At the r²SCAN level, MnFe<sub>3</sub>Ni<sub>3</sub> in No. 160 (remark: doubtful) shows an E<sub>f</sub> of 0.1 eV/atom.

At the GAM level, Sc<sub>2</sub>MnCuGa<sub>4</sub> in No. 38 (remark: doubtful: it includes the strain energy of another functional's geometry) shows an E<sub>f</sub> of -0.4 eV/atom.